Simulation summary

Task: estimate the G0W0@ωB97X-D3(BJ)//ωB97X-D3(BJ) result for gaseous GeO2 (name: germanium dioxide) (remark: not checked against measurements).
Answer: binding energy of occupied level 5 counted down from the HOMO, degenerate levels counted once 29.4 eV and binding energy of occupied level 6 counted down from the HOMO, degenerate levels counted once 29.9 eV

Task: estimate the G0W0@ωB97X-D3(BJ)//ωB97X-D3(BJ) result for gaseous SiHCl (name: chlorosilylene) (remark: not checked against measurements).
Answer: binding energy of occupied level 5 counted down from the HOMO, degenerate levels counted once 25.5 eV